Relaxed structures from a DFT study of In on Si's site near the interface of amorphous SiO2 on amorphous InGaZnO4 (model 2)

They can include metastable forms and reference structures, such as a clean host or a free molecule. Learned potentials proposed many of the starting structures, and made any amorphous part.

A periodic cell (Ga40In41O300Si69Zn40, net moment 1 μB), relaxed in HSE06:
490
Lattice="11 11 0 -11 11 0 0 0 26.7144" pbc="T T T"
In -2.659 5.705 0.049
In 0 9.048 0.072
O -7.478 9.066 0.135
O 3.53 9.07 0.123
O 6.954 12.417 0.111
In -2.663 16.706 0.072
In -0.011 20.045 0.09
Zn -1.994 12.156 0.205
Zn 9.007 12.151 0.207
O -4.062 12.419 0.152
O -3.772 3.906 0.522
Zn -0.299 3.519 0.623
Zn -0.298 14.522 0.615
O -3.798 14.914 0.552
O -4.286 6.877 0.733
O 6.702 6.882 0.741
O -4.18 9.447 0.902
O 6.8 9.449 0.924
Zn 5.878 11.121 0.923
O -1.251 10.562 0.974
O 9.736 10.558 0.988
Zn -5.126 11.105 0.956
Ga -8.463 10.534 1.117
Ga 2.548 10.544 1.092
Zn 2.689 7.581 1.227
Zn 2.674 18.577 1.234
O -1.221 7.865 1.34
O -1.227 18.864 1.358
O 3.978 6.263 1.715
O -1.509 13.402 1.739
Zn 2.338 13.593 1.713
O 3.981 17.274 1.716
O -1.501 2.398 1.754
Zn 2.325 2.572 1.752
O 1.468 9.193 1.799
O -6.776 11.026 1.809
O 4.237 11.032 1.786
O 1.462 20.181 1.823
O 0.978 4.081 2.033
O 0.981 15.084 2.021
O -1.948 5.337 2.054
O 1.644 11.876 2.137
O -1.945 16.336 2.061
O -9.373 11.857 2.17
Zn -0.278 6.546 2.329
In -2.487 9.241 2.26
In 8.5 9.243 2.275
Zn -0.277 17.551 2.345
Zn -0.451 0.753 2.439
Zn -0.436 11.761 2.412
In -3.098 3.437 2.586
In -5.256 6.667 2.597
In 5.742 6.656 2.602
In -3.101 14.429 2.598
O 1.506 6.846 2.929
O 1.508 17.842 2.946
O -7.506 14.347 3.005
O 3.513 14.357 2.968
In 2.858 5.276 3.202
In 2.867 16.279 3.205
O -3.527 7.649 3.447
O -4.401 13.026 3.389
O 6.614 13.026 3.38
O 7.474 7.642 3.455
Ga -6.446 10.274 3.488
Ga 4.576 10.268 3.457
O -2.078 10.823 3.524
O 8.936 10.823 3.539
O -4.236 5.08 3.638
Ga 1.645 8.602 3.618
Ga 1.644 19.594 3.65
O -7.462 8.766 3.744
O 3.544 8.766 3.709
O -4.234 16.078 3.651
In 0.086 3.625 3.837
Ga -2.5 5.991 3.799
O -4.649 10.199 3.771
O 6.37 10.198 3.767
In 0.093 14.631 3.829
Ga -2.495 16.987 3.808
Zn -6.196 13.408 4.033
Zn 4.811 13.408 4.001
O 0.154 1.65 4.236
Zn 1.924 11.837 4.244
O 0.157 12.651 4.2
Zn -9.09 11.83 4.282
O -1.846 4.064 4.373
O 4.456 6.271 4.424
O -0.921 6.71 4.399
Ga -3.643 11.671 4.42
Ga 7.367 11.677 4.422
O -1.842 15.057 4.365
O 4.451 17.272 4.432
O -0.914 17.705 4.408
O -7.14 11.63 4.523
O 3.879 11.627 4.486
O 0.934 10.021 4.594
O 0.93 21.008 4.638
O 1.546 4.667 5.08
Zn -4.113 8.689 5.113
Zn 6.899 8.687 5.117
Zn -0.911 11.115 5.118
Zn 10.094 11.091 5.149
O 1.557 15.666 5.071
Ga -5.251 16.157 5.336
Ga 5.751 16.15 5.325
Ga 3.719 7.73 5.445
Ga -7.274 7.719 5.479
O 1.791 7.794 5.527
O 8.636 12.345 5.644
O -2.376 12.35 5.631
O -6.427 14.673 5.601
O 4.583 14.665 5.574
O 1.799 18.782 5.559
O -5.96 9.012 5.987
O 5.04 9.012 5.957
Ga 2.771 3.635 6.126
In 0.249 6.367 6.098
O -4.351 6.727 6.131
O -2.696 9.578 6.102
O 8.342 9.555 6.091
Ga 2.786 14.635 6.104
In 0.254 17.355 6.115
O 6.654 6.733 6.159
O -4.83 11.968 6.246
O 6.19 11.964 6.233
O 2.353 12.831 6.208
O -8.658 12.83 6.269
In -1.978 3.247 6.383
O -3.941 4.229 6.405
Ga 1.104 9.496 6.439
In -1.976 14.25 6.378
O -3.942 15.236 6.405
In -6.676 11.06 6.533
In 4.336 11.058 6.492
Ga 1.115 20.49 6.487
O -0.001 10.979 6.884
O 0.003 21.978 6.93
O 3.939 6.703 7.026
O -1.445 5.317 7.079
O -1.43 16.303 7.056
O 3.973 17.697 7.067
O 2.709 9.897 7.238
Ga -3.253 5.8 7.317
O -8.286 9.885 7.29
Zn -3.135 11.398 7.274
Zn 7.876 11.393 7.278
Ga 0.9 12.496 7.346
Zn -4.845 13.702 7.255
Zn 6.176 13.688 7.262
O -0.112 14.018 7.331
Ga -3.233 16.795 7.327
Ga 0.88 1.508 7.404
O -0.135 3.029 7.375
O -0.124 8.341 7.422
Zn -5.421 7.748 7.506
Zn 5.545 7.734 7.486
O -0.097 19.331 7.476
Ga -1.94 8.85 7.567
Ga -1.913 19.844 7.567
O 2.786 4.128 7.881
O 2.824 15.118 7.863
O -2.956 13.288 8.109
O 8.062 13.28 8.133
O 1.042 6.118 8.162
O 1.073 17.11 8.184
Ga 2.934 5.96 8.343
O -2.771 7.404 8.331
Ga 2.971 16.94 8.376
O -2.674 18.372 8.353
Zn -0.081 4.546 8.588
O -6.568 11.604 8.608
O 4.445 11.621 8.558
Zn 0.039 15.481 8.592
O -2.615 10.131 8.779
O 8.386 10.123 8.761
Zn 3.351 13.497 8.83
Zn -7.68 13.519 8.864
O 5.445 8.764 9.025
O 1.677 12.435 9.005
O -5.629 14.09 8.973
O 5.443 14.076 8.998
O -3.833 5.296 9.065
O -5.562 8.726 9.084
In 3.559 9.712 9.142
O -9.351 12.46 9.075
O -3.837 16.296 9.068
Ga 0.64 7.834 9.215
In -7.43 9.704 9.196
Ga 0.662 18.796 9.27
O 2.546 7.778 9.552
O 2.575 18.748 9.589
Ga -2.382 2.705 9.813
O 4.105 5.771 9.788
Ga -2.312 6.211 9.821
Ga -2.385 13.717 9.78
Ga -2.278 17.187 9.831
Ga -5.391 15.68 9.875
Ga 5.651 15.66 9.917
O 4.108 16.703 9.867
O 0.477 9.574 10.025
Zn -1.159 10.612 10.018
Zn 9.841 10.6 10.003
O -1.487 15.407 10.038
O -1.512 4.409 10.121
O -1.014 12.545 10.115
O 0.473 20.544 10.063
O -1.016 1.528 10.164
O -0.696 7.092 10.232
In -3.938 9.021 10.28
In 7.053 9.003 10.258
In 5.311 12.346 10.381
In -5.697 12.386 10.4
Ga 0.729 13.008 10.444
O -0.594 17.984 10.379
Ga 0.716 2 10.534
O 1.16 14.834 10.645
O -7.334 13.595 10.844
O 3.723 13.613 10.794
O 1.073 3.788 10.915
O 3.499 10.548 11.025
Ga 3.646 7.084 11.128
O -7.54 10.527 11.088
O 7.389 13.149 11.118
O -3.645 13.174 11.053
O -3.133 18.196 11.131
O -3.151 7.176 11.176
Ga 3.633 18.085 11.172
O 6.104 10.643 11.289
O -4.903 10.661 11.294
O -2.268 9.783 11.524
O 8.739 9.774 11.484
Ga 2.807 14.929 11.584
Ga 2.796 3.916 11.68
In 1.578 10.081 11.706
O -5.259 15.737 11.702
Zn -0.293 15.714 11.707
O 5.93 15.757 11.749
O 5.255 7.862 11.837
In -9.46 10.082 11.76
Zn -0.388 4.696 11.901
O -5.774 7.85 11.929
O 0.978 12.064 11.97
O 0.884 1.075 12.108
In -1.353 7.977 12.239
O 2.885 16.689 12.248
O 2.958 5.695 12.25
O 2.695 8.279 12.305
In -1.393 18.968 12.265
O 2.636 19.247 12.339
In 7.64 11.387 12.444
In -3.368 11.453 12.414
Zn -4.104 14.446 12.615
In 4.404 9.65 12.717
Zn 6.904 14.383 12.687
In -4.376 17.426 12.686
O -0.246 6.329 12.833
In -4.323 6.44 12.769
In -6.631 9.642 12.783
O -0.36 17.218 13.046
Zn 1.44 7.064 13.211
O -0.326 14.43 13.205
O -3.036 15.891 13.22
Zn 1.394 18.018 13.237
O 0.294 9.055 13.3
O 2.826 14.354 13.342
O 0.257 20.01 13.313
O -4.837 12.874 13.436
O 2.67 3.423 13.458
O 6.234 12.792 13.502
O -0.635 3.449 13.584
O -2.94 4.689 13.602
In 1.128 13.073 13.738
O -2.855 7.632 13.819
O -8.634 10.492 13.816
O 2.378 10.571 13.759
O -2.915 18.735 13.781
In 1.009 2.118 13.855
O -2.088 11.795 13.879
O 8.76 11.269 14.056
O 5.554 10.447 14.195
O -5.42 10.519 14.187
In 3.49 16.05 14.238
In 3.502 5.109 14.268
O -5.707 6.184 14.418
O 5.3 6.232 14.432
In -1.401 15.674 14.403
Si 1.113 9.884 14.466
Si 1.086 20.816 14.502
Si -1.802 4.037 14.58
Si -5.381 12.044 14.722
Si 5.632 11.956 14.766
O 0.114 11.052 14.995
O 2.224 6.546 15.074
O -10.905 10.969 15.077
O 2.17 17.433 15.099
Si -1.516 11.049 15.154
O 4.19 12.525 15.243
O -6.83 12.553 15.244
Si 9.487 10.727 15.34
O -2.545 2.848 15.392
Si -2.844 8.143 15.354
O -2.128 9.577 15.38
Si -2.773 18.92 15.373
O -6.977 8.182 15.612
O 1.68 13.469 15.615
O -2.801 14.329 15.633
O 1.633 2.419 15.717
Si -5.696 7.195 15.716
O 4.116 8.236 15.681
O 1.514 8.959 15.721
O 9.165 9.179 15.703
O 1.433 19.84 15.731
O -1.162 4.97 15.762
Si 5.352 7.19 15.766
O -4.403 8.115 15.819
Si 2.583 7.806 16.047
O 6.719 7.994 15.969
O -4.362 12.28 15.983
O 6.595 12.133 16.07
Si -7.846 13.408 16.138
Si 3.172 13.403 16.107
O -2.079 17.614 16.053
Si 2.523 18.712 16.054
O 3.846 3.98 16.181
O 3.876 14.976 16.15
O -2.09 7.246 16.448
O -0.899 15.428 16.41
O -1.798 11.918 16.48
Si 8.017 12.769 16.505
O 9.117 11.599 16.639
Si -3.011 12.965 16.552
O -5.903 6.191 16.965
O 5.088 6.166 16.986
Si -1.62 5.835 17.055
Si -1.603 16.611 17.265
Si 4.649 15.714 17.425
Si 4.618 4.708 17.466
O 2.548 7.535 17.622
O 3.121 12.956 17.642
O 2.538 18.49 17.638
O -7.854 12.949 17.673
O 5.912 14.847 17.837
O -2.816 5.097 17.86
O -5.138 14.837 17.933
O 8.013 13.443 17.973
O -3.054 13.416 18.097
O -2.859 16.1 18.137
O -0.481 6.153 18.157
O -0.61 17.377 18.273
O 0.739 0.791 18.443
O 0.729 11.798 18.411
Si -3.603 3.833 18.481
Si -3.676 14.799 18.63
O 3.601 4.839 18.684
O 3.65 15.811 18.661
Si -8.983 12.771 18.805
Si 1.998 12.784 18.777
Si 2.559 7.931 19.186
Si 2.585 18.914 19.198
O 1.409 3.184 19.29
O -1.136 9.788 19.253
O 1.391 14.199 19.263
O -1.13 20.785 19.328
O -8.007 9.452 19.445
O 2.971 9.467 19.444
Si -0.153 11.064 19.566
Si 10.857 11.066 19.607
Si -0.162 6.548 19.7
O 1.109 7.534 19.746
Si -0.156 17.611 19.812
O 1.152 18.541 19.812
O 2.884 12.092 19.946
O 3.622 7.064 20.018
O -8.096 12.072 19.969
O 3.667 18.04 19.997
O -3.641 3.872 20.09
Si 3.804 16.45 20.148
Si 3.771 5.477 20.171
O -3.72 14.782 20.23
O -1.064 1.158 20.391
O -1.319 7.437 20.424
O -1.087 12.142 20.352
O 0.117 5.155 20.497
Si -8.43 10.596 20.523
Si 2.555 10.619 20.511
O 0.122 16.164 20.501
Si -1.711 8.999 20.594
O 0.959 10.527 20.628
O -1.251 18.484 20.625
Si 1.252 4.007 20.674
O -10.025 10.512 20.651
Si 1.256 15.008 20.657
O 5.257 16.239 20.742
Si -1.685 20.037 20.698
O 5.231 5.275 20.752
O -3.299 9.06 20.959
O 7.722 9.093 21.023
O 2.648 15.757 21.026
O 2.633 4.77 21.059
Si 6.502 15.437 21.346
Si -4.568 15.459 21.426
O 0.984 2.893 21.812
O -1.179 9.985 21.825
Si -1.608 11.595 21.793
Si 9.398 11.643 21.838
O 0.977 13.89 21.787
O 9.838 10.043 21.908
O -3.225 11.539 21.91
O 7.779 11.581 21.943
O -7.783 10.457 21.964
O 3.208 10.491 21.952
O -3.625 5.448 22.216
Si -3.742 10.01 22.229
O 5.883 14.235 22.227
O -5.33 9.878 22.328
O 5.668 9.91 22.332
Si 7.257 10.055 22.271
O -5.219 14.286 22.306
O -3.686 16.488 22.264
O -0.963 12.523 22.937
O -0.969 1.584 22.978
Si -6.59 10.599 23.016
Si 4.399 10.623 23.008
Si 0.468 2.301 23.212
Si 0.449 13.285 23.178
O -1.367 4.983 23.408
O -2.187 7.387 23.36
O -6.145 12.099 23.388
O 4.844 12.123 23.383
O -1.4 16.033 23.406
O -2.239 18.431 23.388
Si -2.736 5.862 23.496
Si -2.771 16.901 23.525
Si 5.304 13.644 23.594
O -3.137 9.716 23.712
Si -5.747 13.626 23.651
O 7.848 9.77 23.762
O -9.623 12.238 24.046
O 1.38 12.248 24.02
O -7.102 14.342 24.217
O 3.961 14.398 24.159
O 0.435 14.501 24.22
O 0.502 3.514 24.26
O 0.935 6.034 24.294
O 0.929 17.017 24.293
Si -2.122 8.639 24.384
O -7.097 9.904 24.366
O 3.895 9.907 24.351
Si -2.139 19.676 24.416
Si -0.218 4.917 24.513
Si -0.246 15.918 24.502
O 6.454 13.817 24.731
O 3.229 7.351 24.799
O -4.589 13.811 24.778
O 3.211 18.358 24.798
O -3.468 5.608 24.88
O -0.69 9.138 24.852
O -3.485 16.629 24.915
O -0.695 20.153 24.869
Si 2.06 6.396 25.397
Si -6.998 8.658 25.373
Si 4.01 8.663 25.361
Si 2.053 17.389 25.393
O -5.419 8.311 25.467
O 5.59 8.328 25.462
Si 1.209 12.295 25.647
Si 1.192 1.285 25.671
Si 3.431 3.534 25.745
Si 3.466 14.544 25.689
O -2.837 8.141 25.783
O 8.165 8.169 25.817
O 2.75 4.983 25.929
O 2.768 15.98 25.901
O -0.799 15.922 26.044
O -0.784 4.928 26.051
O -0.231 1.845 26.186
O -0.209 12.848 26.186
O 2.378 13.397 26.229
O 2.346 2.389 26.286
O -9.47 10.832 26.279
O 1.548 10.84 26.25
Si 6.353 13.88 26.35
Si -4.676 13.879 26.397
Si -4.251 8.222 26.546
O 1.319 7.175 26.596
Si 6.74 8.23 26.56
O 4.755 14.177 26.641
O 1.312 18.157 26.601
O -6.275 14.176 26.694

A periodic cell (Ga40In41O300Si69Zn40, charge -1), relaxed in HSE06:
490
Lattice="11 11 0 -11 11 0 0 0 26.7144" pbc="T T T"
In -2.661 5.702 0.049
O -7.471 9.073 0.133
In -0.001 9.053 0.086
O 3.53 9.083 0.129
O -4.061 12.421 0.142
O 6.952 12.414 0.117
In -2.668 16.707 0.073
In -0.007 20.043 0.096
Zn 9.009 12.15 0.205
Zn -1.994 12.16 0.208
O -3.773 3.904 0.52
Zn -0.302 3.521 0.625
Zn -0.303 14.529 0.623
O -3.796 14.914 0.551
O -4.284 6.879 0.733
O 6.699 6.885 0.744
O -4.175 9.452 0.902
O 6.799 9.453 0.935
O -1.254 10.568 0.982
O 9.74 10.559 0.989
Zn -5.121 11.111 0.96
Zn 5.881 11.128 0.953
Ga -8.46 10.542 1.113
Ga 2.545 10.553 1.103
Zn 2.689 7.592 1.236
Zn 2.68 18.583 1.235
O -1.222 7.875 1.355
O -1.224 18.866 1.366
O -1.509 2.399 1.747
Zn 2.322 2.579 1.746
O 3.976 6.271 1.713
O -1.514 13.405 1.742
Zn 2.33 13.595 1.724
O 3.981 17.272 1.71
O 1.466 9.199 1.806
O -6.773 11.031 1.807
O 4.232 11.04 1.801
O 1.463 20.188 1.815
O 0.972 4.083 2.035
O 0.974 15.085 2.031
O -1.952 5.337 2.053
O 1.637 11.879 2.149
O -1.952 16.336 2.064
O -9.371 11.864 2.167
Zn -0.284 6.548 2.337
In -2.492 9.249 2.274
In 8.501 9.241 2.281
Zn -0.451 0.756 2.437
Zn -0.444 11.768 2.425
Zn -0.283 17.545 2.353
In -3.105 3.432 2.589
In -5.259 6.664 2.596
In 5.738 6.659 2.606
In -3.107 14.429 2.604
O 1.502 6.851 2.929
O 1.508 17.845 2.932
O -7.498 14.357 2.982
O 3.521 14.364 2.956
In 2.854 5.28 3.201
In 2.863 16.28 3.204
O -3.531 7.646 3.447
O -4.407 13.024 3.393
O 6.603 13.022 3.38
O 7.471 7.641 3.459
Ga -6.446 10.274 3.486
Ga 4.563 10.272 3.473
O -2.083 10.834 3.533
O 8.924 10.827 3.537
O -4.241 5.076 3.637
Ga 1.637 8.604 3.629
O -4.243 16.076 3.648
Ga 1.636 19.594 3.643
O -7.468 8.768 3.731
O 3.536 8.768 3.715
In 0.081 3.63 3.841
Ga -2.506 5.987 3.801
O -4.648 10.201 3.767
O 6.359 10.199 3.772
In 0.084 14.638 3.841
Ga -2.502 16.982 3.816
Zn -6.206 13.41 4.026
Zn 4.8 13.41 4.008
O 0.143 1.651 4.223
O 0.148 12.656 4.208
Zn -9.096 11.834 4.288
Zn 1.912 11.842 4.266
O -1.855 4.061 4.371
O 4.443 6.272 4.42
O -0.925 6.703 4.4
Ga -3.653 11.678 4.442
Ga 7.353 11.676 4.432
O -1.853 15.057 4.373
O 4.449 17.274 4.421
O -0.914 17.695 4.405
O -7.142 11.63 4.521
O 3.868 11.631 4.503
O 0.924 10.023 4.604
O 0.918 21.012 4.621
O 1.539 4.671 5.075
Zn -4.114 8.688 5.112
Zn 6.887 8.684 5.12
Zn -0.92 11.116 5.131
Zn 10.081 11.096 5.145
O 1.553 15.666 5.071
Ga -5.267 16.149 5.333
Ga 5.74 16.15 5.327
Ga -7.287 7.721 5.466
Ga 3.711 7.728 5.453
O 1.783 7.794 5.529
O 1.786 18.78 5.543
O 8.626 12.348 5.645
O -2.374 12.361 5.646
O -6.447 14.673 5.587
O 4.566 14.671 5.572
O -5.965 9.009 5.97
O 5.032 9.012 5.962
Ga 2.758 3.64 6.127
In 0.239 6.369 6.107
O -4.356 6.722 6.129
O 6.633 6.723 6.14
O -2.688 9.569 6.092
O 8.327 9.559 6.091
Ga 2.774 14.639 6.12
In 0.234 17.35 6.131
O -4.822 11.96 6.24
O 6.183 11.961 6.24
O -8.681 12.837 6.247
O 2.334 12.837 6.22
In -1.987 3.25 6.388
O -3.955 4.223 6.405
In -1.974 14.262 6.405
O -3.961 15.224 6.402
Ga 1.094 9.5 6.452
In -6.67 11.049 6.527
In 4.329 11.056 6.51
Ga 1.097 20.489 6.468
O -0.006 10.988 6.895
O -0.004 21.981 6.915
O 3.937 6.699 7.029
O 3.963 17.688 7.04
O -1.455 5.316 7.079
O -1.462 16.315 7.058
O 2.701 9.89 7.247
Ga -3.263 5.795 7.321
O -8.297 9.878 7.263
Zn -3.124 11.402 7.29
Zn 7.876 11.388 7.287
Zn -4.839 13.69 7.27
Zn 6.174 13.683 7.277
Ga -3.265 16.788 7.324
Ga 0.871 1.509 7.398
O -0.14 3.034 7.369
O -0.135 8.337 7.42
Ga 0.886 12.508 7.369
O -0.112 14.042 7.365
O -0.122 19.326 7.443
Zn -5.436 7.74 7.495
Zn 5.547 7.73 7.491
Ga -1.955 8.843 7.571
Ga -1.943 19.829 7.571
O 2.781 4.131 7.881
O 2.822 15.121 7.878
O -2.957 13.288 8.124
O 8.059 13.275 8.133
O 1.037 6.111 8.158
O 1.064 17.099 8.169
O -2.786 7.397 8.338
O -2.76 18.38 8.336
Ga 2.934 5.965 8.354
Ga 2.965 16.955 8.369
Zn -0.073 4.534 8.605
O -6.583 11.603 8.586
O 4.423 11.617 8.572
Zn 0.064 15.471 8.684
O -2.628 10.125 8.773
O 8.381 10.115 8.768
Zn -7.684 13.519 8.859
Zn 3.337 13.502 8.853
O 5.433 8.759 9.029
O 1.659 12.446 9.027
O -5.638 14.077 8.977
O 5.433 14.064 9.007
O -3.827 5.272 9.062
O -5.58 8.739 9.054
O -9.357 12.466 9.064
O -3.849 16.27 9.07
Ga 0.635 7.826 9.217
In -7.46 9.701 9.176
In 3.551 9.701 9.155
Ga 0.651 18.809 9.239
O 2.543 7.758 9.546
O 2.564 18.732 9.556
Ga -2.386 2.687 9.818
O 4.115 5.761 9.793
Ga -2.311 6.189 9.823
Ga -2.405 13.71 9.81
O 4.144 16.731 9.827
Ga -2.295 17.178 9.816
Ga 5.65 15.649 9.922
Ga -5.391 15.654 9.904
O 0.472 9.567 10.018
Zn -1.182 10.589 10.03
Zn 9.832 10.572 10.019
O 0.501 20.569 10.025
O -1.513 4.389 10.124
O -1.039 12.523 10.141
O -1.505 15.395 10.067
O -1.02 1.508 10.157
O -0.697 7.075 10.226
In -3.974 8.976 10.292
In 7.038 8.972 10.277
O -0.67 18.058 10.262
In 5.291 12.34 10.4
In -5.717 12.363 10.398
Ga 0.709 1.991 10.531
Ga 0.7 12.992 10.476
O 1.102 14.821 10.694
O -7.346 13.587 10.835
O 3.716 13.63 10.812
O 1.063 3.786 10.896
O 3.496 10.53 11.041
Ga 3.663 7.064 11.139
O -7.56 10.541 11.054
O -3.682 13.149 11.058
O 7.382 13.137 11.117
Ga 3.655 18.067 11.147
O -3.153 18.167 11.133
O -3.146 7.141 11.181
O -4.929 10.635 11.281
O 6.099 10.634 11.281
O -2.301 9.744 11.507
O 8.73 9.744 11.5
Ga 2.755 14.907 11.618
Ga 2.781 3.899 11.677
In 1.569 10.062 11.709
O -5.272 15.699 11.735
O 5.942 15.748 11.747
In -9.471 10.085 11.754
Zn -0.413 15.649 11.841
Zn -0.398 4.67 11.912
O -5.743 7.844 11.872
O 5.263 7.844 11.854
O 1 12.048 11.989
O 0.887 1.083 12.109
O 2.949 5.678 12.248
In -1.365 7.96 12.244
O 2.94 16.67 12.234
O 2.683 8.252 12.297
In -1.387 18.927 12.263
O 2.663 19.244 12.301
In -3.397 11.421 12.414
In 7.623 11.366 12.449
In -6.641 9.625 12.729
In 4.386 9.617 12.742
Zn -4.139 14.389 12.686
Zn 6.922 14.379 12.682
In -4.332 17.37 12.707
O -0.255 6.311 12.831
In -4.328 6.43 12.778
O -0.281 17.268 12.888
Zn 1.445 7.016 13.193
O -2.961 15.813 13.152
Zn 1.416 18.017 13.201
O 0.27 9.057 13.271
O -0.395 14.329 13.276
O 0.268 20.043 13.298
O 2.769 14.358 13.378
O 2.666 3.405 13.45
O -4.844 12.782 13.465
O 6.224 12.806 13.501
O -0.63 3.435 13.602
O -2.925 4.69 13.594
O -2.86 7.618 13.829
O -8.621 10.497 13.798
O 2.378 10.518 13.778
O -2.047 11.725 13.814
In 1.106 13.032 13.781
O -2.885 18.646 13.809
In 1.014 2.093 13.882
O 8.815 11.389 14.013
O -5.472 10.43 14.168
O 5.578 10.455 14.166
In 3.471 16.057 14.249
In 3.518 5.08 14.264
O -5.727 6.214 14.412
O 5.296 6.235 14.407
Si 1.086 9.855 14.461
Si 1.098 20.829 14.489
Si -1.796 4.042 14.586
In -1.629 15.248 14.617
Si -5.408 11.938 14.747
Si 5.639 11.956 14.761
O 0.115 11.04 15.003
O 2.207 6.492 15.069
O -10.881 11.003 15.055
Si -1.526 11.041 15.144
O 2.192 17.47 15.083
O -6.849 12.523 15.231
Si 9.502 10.775 15.292
O 4.198 12.506 15.256
O -2.572 2.889 15.419
Si -2.846 8.136 15.363
O -2.11 9.556 15.383
Si -2.81 18.949 15.394
O 4.05 8.252 15.591
O 9.134 9.237 15.61
O -3.085 14.192 15.595
O 1.658 2.466 15.731
Si -5.704 7.211 15.724
Si 5.318 7.243 15.707
O -6.978 8.205 15.666
O 1.438 8.893 15.703
O 1.686 13.407 15.655
O 1.433 19.867 15.733
O -1.145 4.977 15.762
O -4.402 8.115 15.832
O 6.636 8.124 15.861
Si 2.545 7.776 16.018
O -4.436 12.004 16.044
O 6.61 12.118 16.061
Si -7.816 13.414 16.14
Si 3.184 13.388 16.122
O 3.884 14.965 16.146
Si 2.512 18.731 16.066
O 3.916 3.972 16.171
O -0.617 15.797 16.283
O -2.256 17.764 16.312
O -1.837 11.937 16.432
O -2.1 7.235 16.462
Si 8.02 12.774 16.505
Si -3.147 12.899 16.509
O 9.144 11.627 16.61
O 5.055 6.239 16.945
O -5.898 6.184 16.959
Si -1.608 5.831 17.06
Si -1.468 16.702 17.268
Si 4.681 4.755 17.437
Si 4.66 15.707 17.417
O 2.557 7.541 17.6
O -7.827 12.955 17.676
O 3.16 12.973 17.67
O 2.494 18.507 17.654
O 5.928 14.847 17.83
O -2.785 5.073 17.874
O -5.026 14.988 17.912
O 8.007 13.418 17.987
O -3.18 13.279 18.095
O -0.466 6.162 18.158
O -2.574 15.92 18.163
O -0.556 17.505 18.336
O 0.759 0.806 18.449
O 0.754 11.817 18.413
Si -3.592 3.819 18.485
Si -3.575 14.749 18.6
O 3.651 4.837 18.655
O 3.669 15.805 18.66
Si -8.959 12.786 18.803
Si 2.023 12.801 18.791
Si 2.585 7.933 19.163
O -1.123 9.804 19.25
Si 2.607 18.933 19.209
O 1.426 3.199 19.284
O 1.417 14.212 19.285
O -7.983 9.475 19.445
O 2.993 9.471 19.426
O -1.108 20.803 19.353
Si -0.134 11.078 19.558
Si 10.878 11.087 19.616
Si -0.137 6.561 19.697
O 1.139 7.538 19.738
Si -0.111 17.657 19.869
O 1.217 18.565 19.915
O 3.659 7.067 19.982
O -8.078 12.093 19.976
O 2.9 12.094 19.962
O 3.726 18.057 19.958
O -3.634 3.857 20.096
Si 3.814 5.478 20.138
Si 3.832 16.468 20.134
O -3.683 14.762 20.212
O -1.048 1.183 20.395
O -1.289 7.454 20.425
O -1.059 12.156 20.355
O 0.142 5.17 20.499
Si -8.409 10.615 20.523
Si 2.57 10.613 20.502
O 0.15 16.189 20.531
Si -1.689 9.014 20.591
O 0.974 10.521 20.614
Si 1.283 4.025 20.666
O 5.267 5.278 20.735
O -10.004 10.538 20.662
Si 1.282 15.035 20.67
O 5.282 16.251 20.735
O -1.195 18.522 20.71
Si -1.653 20.064 20.731
O 2.669 4.785 21.031
O -3.276 9.068 20.963
O 7.751 9.12 21.043
O 2.677 15.789 21.027
Si 6.515 15.439 21.345
Si -4.534 15.444 21.393
O 1.017 2.92 21.814
O -1.158 9.999 21.825
Si -1.586 11.609 21.791
Si 9.411 11.679 21.845
O 1.013 13.917 21.806
O 9.859 10.086 21.934
O 3.221 10.463 21.944
O -3.203 11.548 21.916
O -7.76 10.469 21.964
O 7.792 11.61 21.958
O -3.604 5.447 22.212
Si -3.719 10.02 22.23
O 5.882 14.25 22.235
O -5.308 9.888 22.333
O 5.689 9.928 22.346
Si 7.277 10.08 22.287
O -5.204 14.286 22.289
O -3.666 16.472 22.255
O -0.942 12.54 22.934
O -0.959 1.633 22.975
Si -6.57 10.609 23.017
Si 4.404 10.627 23.005
Si 0.489 2.328 23.208
Si 0.467 13.303 23.184
O -1.355 4.983 23.412
O -2.174 7.387 23.366
O -6.131 12.108 23.394
O 4.825 12.137 23.365
O -1.39 16.049 23.415
O -2.259 18.44 23.395
Si -2.723 5.861 23.496
Si -2.771 16.902 23.522
Si -5.731 13.639 23.639
Si 5.298 13.651 23.594
O -3.118 9.72 23.714
O 7.865 9.793 23.779
O -9.617 12.249 24.04
O 1.39 12.259 24.029
O -7.089 14.355 24.207
O 3.96 14.407 24.167
O 0.439 14.51 24.236
O 0.531 3.533 24.266
O 0.938 6.053 24.299
O 0.938 17.023 24.296
Si -2.11 8.64 24.389
O -7.083 9.91 24.365
O 3.903 9.922 24.356
Si -2.139 19.679 24.425
Si -0.206 4.928 24.519
Si -0.239 15.93 24.511
O 6.449 13.808 24.733
O 3.231 7.368 24.802
O -4.577 13.824 24.77
O 3.222 18.364 24.798
O -3.462 5.604 24.877
O -0.68 9.137 24.862
O -3.486 16.628 24.913
O -0.688 20.139 24.875
Si 2.066 6.409 25.4
Si -6.988 8.665 25.372
Si 4.012 8.679 25.367
Si 2.062 17.397 25.395
O -5.409 8.316 25.467
O 5.592 8.339 25.469
Si 1.198 1.294 25.665
Si 3.438 3.543 25.734
Si 1.21 12.303 25.654
Si 3.466 14.55 25.698
O -2.829 8.14 25.786
O 8.164 8.176 25.827
O 2.76 4.993 25.92
O 2.774 15.989 25.909
O -0.778 4.934 26.054
O -0.795 15.935 26.053
O -0.227 1.851 26.181
O -0.21 12.854 26.191
O 2.376 13.406 26.239
O 2.35 2.4 26.277
O -9.461 10.843 26.273
O 1.549 10.849 26.259
Si -4.672 13.883 26.388
Si 6.351 13.875 26.352
Si -4.244 8.225 26.548
O 1.324 7.181 26.603
Si 6.74 8.237 26.569
O 4.756 14.177 26.646
O 1.319 18.167 26.599
O -6.27 14.18 26.683
